First-principles data

Q: What does RPBE give for Ir self-diffusion along the coincidence interface of Ir(111) with Ti-terminated TiN(111) (16:13 heterointerface supercell, azimuthal angle 13.9°, misfit strain of 0.8% and 0.8% accommodated in TiN) (remark: the same calculation in r2SCAN missed its lab check; an idealized interface; metastable, as the host can rebuild around the defect)?
A: The activation energy for Ir vacancy migration along [-101] is 2.16 eV and the activation energy for Ir vacancy migration along [1-21] is 2.16 eV.